First-principles data

## Mg1 Pd2 Zr1 in P4/mmm, tetragonal
GGA-PBEsol results
remark: without LO-TO splitting
highest-frequency Γ mode without LO–TO splitting: 271 cm⁻¹

## In4 Pd3 Pt1 in R3, rhombohedral, Co_Pd, 1/12 substitution
GGA-PBEsol results
remark: doubtful
DOS within ~0.4 eV of EF: 0.368 states/eV per atom

## Ag3Cu2Al2 in R3m, (11-20) surface, 4.2 Å film
r²SCAN+SOC results
DOS within ~0.2 eV of EF: 0.458 states/eV per atom

## Cu1 K2 N6 O12 Pb1 in Fmmm, orthorhombic, Cu_i×, cell size N_atoms = 44
optPBE-vdW results
DOS within ~0.4 eV of EF: 0.144 states/eV per atom
degree of spin polarisation around EF: -20.47 %
total spin magnetic moment of the cell: 0.927 μB
maximum site-projected spin moment: 0.203 μB